Computed values

Task: estimate the RPBE//rev-vdW-DF2 result for SiFCH3* → CH3* + SiF* on Si-terminated tetragonal MoSi2(112).
Answer: activation barrier from the adsorbed reactant 1.21 eV

Q: What does rev-vdW-DF2 give for the cleavage of surface-bound SiO into oxygen and silicon adatoms on the Si-terminated (111) face of TiSi2 in the C54 structure (remark: this method missed its lab check)?
A: The activation barrier from the adsorbed reactant is 0.32 eV and the energy of the transition state relative to the gas-phase reactant is -1.96 eV.